Compound & Symmetry & Theory & E$_{f}$ [eV/atom] \\
\hline
Li2VO2N & C2221 & r2SCAN+rVV10 & -2.04 \\
Ca$_{2}$BCF$_{3}$ & Pcca, No. 54 & r2SCAN+rVV10 & -2.91 \\